DFT results

GGA-PBEsol predicts that Ca$_4$Pt$_2$FeNiN$_2$ (space group No. 139) (-0.8% (001) biaxial strain) has a mean atomic volume of 16.7 Å³ per atom.